Calculated properties

formula	symmetry	case	functional	result	measured
InN	F-43m	(110) surface, 10.6 Å film	hybrid DFT (HSE06)	computed direct band gap 1.137 eV	bulk InN (zincblende, F-43m): band gap = 0.61 eV (direct)
GeSi3Sn2	P3m1, No. 156	neutral Sn on the Ge site (SnGe), cell size N_atoms = 24	DFT-PBEsol	average outward displacement of the defect's nearest neighbors 0.117 Å; maximum displacement of a host atom from its unrelaxed position 0.154 Å	-
NiSi (nickel monosilicide)	-	film, in (001) orientation,, thickness ≈ 11 Å	DFT-PBEsol	workfunction 4.47 eV	-
Fe6Ge3LiSi	R3m, No. 160	-	DFT-PBEsol	E_f -0.27 eV/atom	-